Calculated properties

According to r²SCAN, ordered Na0.25Li0.75H2N (No. 5) (at 1.5 GPa) has a min. optical phonon freq. at Γ (imag. as negative) of 34.26 cm-1. At the GFN1-xTB (tight binding) level, 4H-Ge (P63/mmc) (+2.25% biaxial strain in the (0001) plane) shows a min. optical phonon freq. at Γ (imag. as negative) of 41.66 cm-1.